Simulation summary

amorphous MoO₃ with an OH density of 4.1 nm⁻², as a model of native Mo oxide, reaction O-H* + Ru(tmm)(CO)3 → O-Ru(CO)3(tmm·H)* (Ru(tmm)(CO)3 = tricarbonyl(trimethylenemethane)ruthenium) at a full inhibitor layer of bis(dimethylamino)dimethylsilane (bound by SiMe2(NMe2)2 + H* → SiC4H12N* + C2H7N; 2.0 per nm²), less one molecule per cell,, 1.46 nm² cell, gas at 10 Pa | transition-state theory on HSE06-D3(BJ)//r2SCAN+rVV10 (remark: not checked against measurements; an unconfirmed saddle; one patch of a glass that a learned potential made; with estimated vibrations) | log10(r_net / s⁻¹) per site at 150 °C, competing reactions neglected -6.4 | log10(r_net / s⁻¹) per site at 250 °C, competing reactions neglected -5.5 | log10(r_net / s⁻¹) per site at 350 °C, competing reactions neglected -4.9
bare W(110), reaction HfCp(NMe2)3 → Hf(C5H5)(NMe2)2* + NMe2* (HfCp(NMe2)3 = (cyclopentadienyl)tris(dimethylamido)hafnium) at a full inhibitor layer of (dimethylamino)dimethyl(octyl)silane (bound by SiMe2(nOct)(NMe2) → SiC11H26N* + CH3*; 1.3 per nm²), 1.48 nm² cell, gas at 10 Pa | transition-state theory on r2SCAN+rVV10 (remark: not checked against measurements; an unconfirmed saddle; the inhibitors move aside, over an unknown barrier; the product can fall back, so it assumes a further step that takes 1 s; with estimated vibrations) | log10(r_net / s⁻¹) per site at 150 °C, competing reactions neglected -27.7 | log10(r_net / s⁻¹) per site at 250 °C, competing reactions neglected -26.3 | log10(r_net / s⁻¹) per site at 350 °C, competing reactions neglected -25.3
clean Mo(110), reaction C2F3O* → CF3* + CO* at a full inhibitor layer of CF3COOH (bound by CF3COOH → C2OF3* + O* + ½ H2; 3.9 per nm²), 1.54 nm² cell | transition-state theory on r2SCAN+rVV10 (remark: this method missed its lab check on layers' densities and losses; faster ways of decomposing weren't searched; the product can fall back, so it assumes a further step that takes 1 s; the products may lie far above their lowest places; with estimated vibrations) | log10(r_net / s⁻¹) per site at 150 °C, competing reactions neglected -15.9
clean Co(0001), reaction C2H5O* + H2 → EtOH + H* at a full inhibitor layer of ethanol (bound by EtOH → C2H5O* + ½ H2; 5.4 per nm²), 1.47 nm² cell, gas at 10 Pa | transition-state theory on r2SCAN+rVV10 (remark: this method missed its lab check on layers' densities and losses; a bond of the adsorbed molecule is much longer than in the gas; the loss may only thin the layer) | log10(r_net / s⁻¹) per site at 150 °C, competing reactions neglected -3.2 | log10(r_net / s⁻¹) per site at 250 °C, competing reactions neglected -2.1 | log10(r_net / s⁻¹) per site at 350 °C, competing reactions neglected -1.3 | log10(r_net / s⁻¹) per site at 450 °C, competing reactions neglected -0.7
amorphous HfO₂ surface with an OH density of 6.7 nm⁻², reaction Hf(NMe2)4 → HfC8H24N4(H)* (in which the surface's O-H bond parts, with what it took from the surface in brackets; Hf(NMe2)4 = tetrakis(dimethylamido)hafnium) at a full inhibitor layer of p-toluidine (bound by toluidine + OH* → C7H8N* + H2O; 4.2 per nm²), less one molecule per cell,, 1.19 nm² cell, gas at 10 Pa | transition-state theory on r2SCAN+rVV10 (remark: not checked against measurements; one patch of a glass that a learned potential made; the product can fall back, so it assumes a further step that takes 1 s; with estimated vibrations) | log10(r_net / s⁻¹) per site at 150 °C, competing reactions neglected -12.7 | log10(r_net / s⁻¹) per site at 250 °C, competing reactions neglected -14.2 | log10(r_net / s⁻¹) per site at 350 °C, competing reactions neglected -15.3
Si0.5Ge0.5(100)-(2×1), with one H on each dimer atom, reaction PH2(tBu) → PH(tBu)* + H* (PH2(tBu) = (tert-butyl)phosphine), 1.22 nm² cell, gas at 10 Pa | transition-state theory on r2SCAN+rVV10 (remark: this method missed its lab check on sticking probabilities; one random arrangement of the alloy; the product can fall back, so it assumes a further step that takes 1 s) | log10(r_net / s⁻¹) per site at 150 °C, competing reactions neglected -8.7 | log10(r_net / s⁻¹) per site at 250 °C, competing reactions neglected -9.6 | log10(r_net / s⁻¹) per site at 350 °C, competing reactions neglected -10.2 | log10(r_net / s⁻¹) per site at 450 °C, competing reactions neglected -10.6
TiN(111) + 1 ML O (next-layer N sites) + 1/3 ML H (on O), reaction O-H* + Ru(tmm)(CO)3 → O-Ru(CO)3(tmm·H)* (Ru(tmm)(CO)3 = tricarbonyl(trimethylenemethane)ruthenium) at a full inhibitor layer of 3-hexyne (bound by hexyne + H* → C6H11*; 3.1 per nm²), 1.62 nm² cell, gas at 10 Pa | transition-state theory on optB88-vdW//r2SCAN+rVV10 (remark: not checked against measurements; a structure isn't fully relaxed; from a constrained structure, not a true saddle; other bonds change too; the final products' energy is unknown; with estimated vibrations) | log10(r_net / s⁻¹) per site at 150 °C, competing reactions neglected -34.0 | log10(r_net / s⁻¹) per site at 250 °C, competing reactions neglected -27.5 | log10(r_net / s⁻¹) per site at 350 °C, competing reactions neglected -23.2
(0001) surface of wurtzite CoO bearing 5.7 bridging OH groups per square nanometre, representing cobalt native oxide, reaction O-[C4H12NSi]* + Hf(NMe2)4 → O-Hf(NMe2)3* + [C4H12NSi]NMe2 (Hf(NMe2)4 = tetrakis(dimethylamido)hafnium) at a full inhibitor layer of bis(dimethylamino)dimethylsilane (bound by SiMe2(NMe2)2 + H* → SiC4H12N* + C2H7N; 2.8 per nm²), 1.40 nm² cell, gas at 10 Pa | transition-state theory on rev-vdW-DF2//r2SCAN+rVV10 (remark: not checked against measurements; from a constrained structure, not a true saddle; other bonds change too; the final products' energy is unknown; this method nearly closes the oxide's gap; with estimated vibrations) | log10(r_net / s⁻¹) per site at 150 °C, competing reactions neglected -54.9 | log10(r_net / s⁻¹) per site at 250 °C, competing reactions neglected -45.5 | log10(r_net / s⁻¹) per site at 350 °C, competing reactions neglected -39.0
clean Cu(111), reaction [C4H9S]* + HfCp(OMe)3 → OMe* + [C4H9S]Hf(C5H5)(OMe)2 (HfCp(OMe)3 = (cyclopentadienyl)trimethoxohafnium) at a full inhibitor layer of butanethiol (bound by BuSH → C4H9S* + ½ H2; 6.1 per nm²), less one molecule per cell,, 1.48 nm² cell, gas at 10 Pa | transition-state theory on r2SCAN+rVV10 (remark: not checked against measurements; from a constrained structure, not a true saddle; with estimated vibrations) | log10(r_net / s⁻¹) per site at 150 °C, competing reactions neglected -31.4 | log10(r_net / s⁻¹) per site at 250 °C, competing reactions neglected -26.2 | log10(r_net / s⁻¹) per site at 350 °C, competing reactions neglected -22.6
amorphous SiO2 with 4.1 OH per nm², reaction CCTBA → Co2(CO)5(C6H10)* + CO (CCTBA = dicobalt hexacarbonyl tert-butylacetylene), 1.45 nm² cell, gas at 10 Pa | transition-state theory on ωB97M-V//r2SCAN+rVV10 (remark: r2SCAN+rVV10 missed its lab check on sticking probabilities; an approximate top, which may be no true saddle; an unconfirmed saddle; its electronic state is in doubt; one patch of a glass that a learned potential made; the saddle may be that of another motion; the slab has a lower form; with estimated vibrations) | log10(r_net / s⁻¹) per site at 150 °C, competing reactions neglected -5.0 | log10(r_net / s⁻¹) per site at 250 °C, competing reactions neglected -4.2 | log10(r_net / s⁻¹) per site at 350 °C, competing reactions neglected -3.6 | log10(r_net / s⁻¹) per site at 450 °C, competing reactions neglected -3.1
clean Ru(0001), reaction [C4H9S]* + Al(iBu)3 → iBu* + [C4H9S]Al(iBu)2 (Al(iBu)3 = triisobutylaluminium) at a full inhibitor layer of butanethiol (bound by BuSH → C4H9S* + ½ H2; 5.7 per nm²), 1.57 nm² cell, gas at 10 Pa | transition-state theory on optB88-vdW//r2SCAN+rVV10 (remark: not checked against measurements; a surface atom is drawn up, over an unknown barrier; an inhibitor lifts off the surface, over an unknown barrier; from a constrained structure, not a true saddle; the final products' energy is unknown; with estimated vibrations) | log10(r_net / s⁻¹) per site at 150 °C, competing reactions neglected -50.8 | log10(r_net / s⁻¹) per site at 250 °C, competing reactions neglected -41.6 | log10(r_net / s⁻¹) per site at 350 °C, competing reactions neglected -35.3
a-Al₂O₃ with 7.2 F/nm², reaction Ru(EtCp)2 → Ru(EtCp)* + EtCp* (Ru(EtCp)2 = bis(ethylcyclopentadienyl)ruthenium), 1.11 nm² cell, gas at 10 Pa | transition-state theory on r2SCAN+rVV10 (remark: this method missed its lab check on sticking probabilities; an unconfirmed saddle; crowded by its periodic images; one patch of a glass that a learned potential made; the product can fall back, so it assumes a further step that takes 1 s; the saddle may be that of another motion; the slab has a lower form; with estimated vibrations) | log10(r_net / s⁻¹) per site at 150 °C, competing reactions neglected -37.4 | log10(r_net / s⁻¹) per site at 250 °C, competing reactions neglected -32.6 | log10(r_net / s⁻¹) per site at 350 °C, competing reactions neglected -29.6 | log10(r_net / s⁻¹) per site at 450 °C, competing reactions neglected -27.4
Si(100)-(2×1) surface with one NH₂ and one H per dimer and all NH₂ groups aligned on one side of the row, reaction N-H* + RuCp2 → N-Ru(C5H5)* + CpH (RuCp2 = bis(cyclopentadienyl)ruthenium), 1.18 nm² cell, gas at 10 Pa | transition-state theory on HSE06-D3(BJ)//r2SCAN+rVV10 (remark: r2SCAN+rVV10 missed its lab check on sticking probabilities; a higher saddle may lie on the way; an upper limit; with estimated vibrations) | log10(r_net / s⁻¹) per site at 150 °C, competing reactions neglected -19.8 | log10(r_net / s⁻¹) per site at 250 °C, competing reactions neglected -15.8 | log10(r_net / s⁻¹) per site at 350 °C, competing reactions neglected -13.1 | log10(r_net / s⁻¹) per site at 450 °C, competing reactions neglected -11.1
disordered RuO₂ layer on Ru(0001), with 3.8 OH per nm² (a model of ruthenium's native oxide), reaction O-H* + Hf(NMe2)4 → O-Hf(NMe2)3* + HNMe2 (Hf(NMe2)4 = tetrakis(dimethylamido)hafnium) at a full inhibitor layer of bis(dimethylamino)dimethylsilane (bound by SiMe2(NMe2)2 + H* → SiC4H12N* + C2H7N; 1.9 per nm²), less one molecule per cell,, 1.57 nm² cell, gas at 10 Pa | transition-state theory on r2SCAN+rVV10 (remark: not checked against measurements; from a constrained structure, not a true saddle; its electronic state is in doubt; one patch of a glass that a learned potential made; the products lie above the transition state; with estimated vibrations) | log10(r_net / s⁻¹) per site at 150 °C, competing reactions neglected 4.1 | log10(r_net / s⁻¹) per site at 250 °C, competing reactions neglected 4.1 | log10(r_net / s⁻¹) per site at 350 °C, competing reactions neglected 4.0
amorphous WO₃ surface bearing 4.1 OH groups per square nanometer, a model of the native oxide on W metal, reaction MoO2(acac)2 → MoO2(acac)* + acac* (MoO2(acac)2 = bis(acetylacetonato)dioxomolybdenum), 1.46 nm² cell, gas at 10 Pa | transition-state theory on rev-vdW-DF2//r2SCAN+rVV10 (remark: this method missed its lab check on sticking probabilities; a higher saddle may lie on the way; an approximate top, which may be no true saddle; one patch of a glass that a learned potential made; the product can fall back, so it assumes a further step that takes 1 s; with estimated vibrations) | log10(r_net / s⁻¹) per site at 150 °C, competing reactions neglected 0.4 | log10(r_net / s⁻¹) per site at 250 °C, competing reactions neglected -1.7 | log10(r_net / s⁻¹) per site at 350 °C, competing reactions neglected -4.3 | log10(r_net / s⁻¹) per site at 450 °C, competing reactions neglected -6.1
amorphous Si3N4 with 4.3 F and 4.3 NH per nm², reaction Ru(PhEt)(Et-chd) → Ru(PhEt)* + Et-chd (Ru(PhEt)(Et-chd) = (1-ethyl-1,4-cyclohexadiene)(ethylbenzene)ruthenium), 1.16 nm² cell, gas at 10 Pa | transition-state theory on rev-vdW-DF2//r2SCAN+rVV10 (remark: this method missed its lab check on sticking probabilities; a higher saddle may lie on the way; a lower path may exist; an approximate top, which may be no true saddle; crowded by its periodic images; its edge-sharing tetrahedra may be unusually reactive; one patch of a glass that a learned potential made; the slab has a lower form) | log10(r_net / s⁻¹) per site at 150 °C, competing reactions neglected -15.5 | log10(r_net / s⁻¹) per site at 250 °C, competing reactions neglected -12.7 | log10(r_net / s⁻¹) per site at 350 °C, competing reactions neglected -10.8 | log10(r_net / s⁻¹) per site at 450 °C, competing reactions neglected -9.3